Calculated properties

Cr3Si [Fm-3m], (110) surface, 6.0 Å film
functional: DFT-PBE
remark: doubtful
work function: 4.50 eV
observed: Cr3Si (phase not stated): work function = 3.23 eV (1400 K, thermionic emission)

ordered Hf₀.₅Zr₀.₅N (101̄0) [R3̄m], 4.6 Å thin film
functional: DFT-PBE
work function: 3.41 eV

NbWS2Se2, neutral Se-on-S antisite (next to 1 Nb and 2 W) in a sheet, 36-atom cell
functional: DFT-PBEsol
remark: doubtful
work function: 5.71 eV

NiAl2 [Immm], (001) surface, 16.0 Å film
functional: DFT-PBE
work function: 4.11 eV

PtSeTe (010) [Cm], 5.9 Å thin film
functional: DFT-PBEsol
work function: 5.17 eV

Fe [Fm-3m], (111) surface, 9.8 Å film
functional: DFT (LDA)
remark: doubtful
work function: 5.29 eV
observed: Fe (bcc, Im-3m): work function = 4.81 eV (single crystal, (111) face, photoemission)

HfSe₄Sn, 2D sheet
functional: DFT-PBEsol
work function: 5.81 eV

NiSi, (001) film, about 11 Å thick
functional: DFT-PBEsol
work function: 4.47 eV

α-Zr (0001) [P6₃/mmc], 7.7 Å thin film
functional: DFT-PBE
work function: 4.20 eV
observed: Zr (P63/mmc): work function = 3.9 eV (thermionic emission)

In₃Mg (100) [I4/mmm], 4.6 Å thin film
functional: PBE+D3(BJ)
work function: 3.94 eV

NbW₂ (100) [Fmmm], 8.0 Å thin film
functional: DFT (r2SCAN)
work function: 4.10 eV

CrN₂Nb₂W (110) [P4mm], 4.3 Å thin film
functional: optB88-vdW
remark: doubtful
work function: 3.78 eV

Co2NiSi6 [I4/mmm], (100) surface, 5.6 Å film
functional: r²SCAN+rVV10
work function: 4.90 eV

N₃TaW₂ (101̄0) [P6̄2c], 4.3 Å thin film
functional: DFT-PBEsol
work function: 4.09 eV

Ni3S2, (10-11) film, about 12 Å thick, with Ga for the outermost Ni
functional: revPBE
work function: 4.05 eV

ordered Mg₁.₅Zn₀.₅In (010) [P6̄2m], 9.9 Å thin film
functional: DFT (r2SCAN)
work function: 3.62 eV

CeOPRu (100) [P4/nmm], 7.9 Å thin film
functional: DFT-PBEsol
work function: 3.82 eV

Fe₃NiP₂ (100) [Pmn2₁], 5.3 Å thin film
functional: DFT-PBEsol
work function: 4.80 eV

Al₃NiPt, (112̄0)-oriented film, ca. 8 Å thick, outermost aluminum exchanged for germanium
functional: DFT (r2SCAN)
work function: 4.79 eV

CuNi₃Pt₂, (001)-oriented film, ~12 Å slab cut parallel to {101} of the tetragonal parent structure, with Ir occupying the outermost Ni sites
functional: RPBE
remark: doubtful
work function: 5.32 eV

delta-NW (112̄0) [P6̄m2], 8.5 Å thin film
functional: DFT-PBEsol
work function: 4.54 eV
observed: NW (phase not stated): work function = 5 eV

InPbTe₂, (110)-oriented film, approximately 13 Å thick, {100} in cubic notation, with strontium replacing the outermost lead
functional: DFT-PBE
work function: 3.96 eV

Te-I (0001), 21.8 Å thin film
functional: DFT-PBE
work function: 4.59 eV
observed: Te (P3121): work function = 4.7 eV (contact potential)

Ga3AsSb2 [Imm2], (100) surface, 6.4 Å film
functional: DFT (LDA)
work function: 4.86 eV

As₂Fe₂K (101) [I4/mmm], 7.2 Å thin film
functional: DFT-PBE
work function: 3.93 eV

CKO₂ (010) [Pbam], 5.5 Å thin film
functional: DFT-PBE
work function: 3.72 eV

NaCl-type InP (001), 10.9 Å thin film
functional: RPBE
work function: 4.58 eV
observed: InP (zincblende, F-43m): work function = 4.65 eV

AgAl₂Co, (110)-oriented film, around 8 Å in thickness, indices relative to the ordered structure's axes, outermost Al exchanged for Ru
functional: DFT-PBEsol
work function: 4.95 eV

ZrWC2 [P-6m2], (11-20) surface, 6.2 Å film
functional: DFT (LDA)
work function: 3.47 eV

corundum-type O₃Ti₂ (0001) [R3̄c], 4.6 Å thin film
functional: DFT-PBE
work function: 3.30 eV
observed: O3Ti2 (R-3c): work function = 3.9 eV (single crystal, (10-12) face, UHV cleaved)

STaTe (001) [I4̄m2], 5.2 Å thin film
functional: vdW-DF2
work function: 4.92 eV

Ti4VN5 [Immm], (001) surface, 14.8 Å film
functional: DFT (LDA)
work function: 3.48 eV